According to DFT (PBE), AlAgPt₂Mo₁₂ (P2/m) ((010) in-plane biaxial strain of -3%, no out-of-plane cell relaxation) has an electronic DOS in a window of about ±0.4 eV centered on the Fermi energy of 0.768 states/eV per atom, an E_strained − E_unstrained of 57.75 meV per atom and a ⟨σ_∥⟩ (tension positive) of -20.91 GPa.
At the DFT (PBEsol) level, cubic perovskite MoBaO₃ (Pm3̄m) shows an electronic DOS in a window of about ±0.2 eV centered on the Fermi energy of 0.366 states/eV per atom.
At the SCAN level, ordered Hf₀.₂₅Ti₀.₇₅N (R3̄m) shows an electronic DOS in a window of about ±0.2 eV centered on the Fermi energy of 0.372 states/eV per atom.
At the DFT (PBEsol) level, ordered In₀.₅Ga₀.₅N (P3m1) (ε_[112̄0] = -3%, uniaxial) shows a volume of 13.2 Å³ per atom.